Simulation summary

According to r2SCAN with semicore states, a Zn atom (bonded to 4 O at 1.89 to 2.18 Å) in InGaZnO4 in a low-density amorphous state at 5.24 g/cm³ (melt-quench model no. 3, without defects) (remark: such values missed their lab check; a learned potential made the glass) has a quadrupole coupling C_Q of ⁶⁷Zn of 29.2 MHz.